Simulation summary

A (001)-oriented surface of tetragonal lutetium digermanate was studied in DFT (r2SCAN) (remark: may be polar), where its surface energy γ equals 1.58 J m⁻². Within r²SCAN+U, monoclinic FeSiO3 (iron(II) metasilicate) (No. 15) is found to have a maximum local moment m_max of 3.51 Bohr magnetons, a saturation magnetization of 0.00 T and a FM stabilisation energy against the most favourable competing order of -1 meV per magnetic atom. cubic MgZn3Te4 (No. 215) was studied in DFT (r2SCAN), where its magnetic moment equals 0.00 μ_B/atom. KLi11Au6Sn6 (P-3m1) was studied in r²SCAN+rVV10, where its heat of formation equals -0.47 eV per atom.